## intermetallic YPd6Cu6 in C2/m, No. 12, gold-on-palladium substitution (site 3 of 3), substitution level 1/12
r2SCAN+SOC results
remark: doubtful: it includes the strain energy of another functional's geometry
energy of substitution: 0.07 eV

## VRuCoSi3 (vanadium ruthenium cobalt silicide) in R3m, No. 160, platinum-on-ruthenium substitution, substitution level 1/4
rMS-RPBEl results
remark: doubtful: it includes the strain energy of another functional's geometry
energy of substitution: -0.90 eV

## monoclinic ZrO2 in P21/c, Ca substituting for Zr, 1 in 8
r2SCAN results
energy of substitution: 6.88 eV

## Cr2GaC MAX phase, zirconium-on-gallium substitution, substitution level 1/8
HSE06 results
remark: doubtful: it includes the strain energy of another functional's geometry
energy of substitution: -0.20 eV

## In4Ga2AsSb5 in P3m1, No. 156, tin-on-indium substitution (site 2 of 4), substitution level 1/12
PBEsol+D3(BJ) results
remark: doubtful: it includes the strain energy of another functional's geometry
energy of substitution: 0.40 eV

## intermetallic Ba3Ag8Ga3 in P-1, No. 2, calcium-on-barium substitution (17-fold site), substitution level 1/6
PBEsol results
energy of substitution: -0.28 eV

## ZrNb3C3 (zirconium niobium carbide) in R3m, No. 160, titanium-on-zirconium substitution, substitution level 1/4
MACE-MPA-0 (machine-learned potential) results
energy of substitution: -0.17 eV

## GeAs2Te4 in R-3m, No. 166, antimony-on-arsenic substitution, substitution level 1/8
PET-OMat-S (machine-learned potential) results
remark: doubtful: it includes the strain energy of another functional's geometry
energy of substitution: -0.21 eV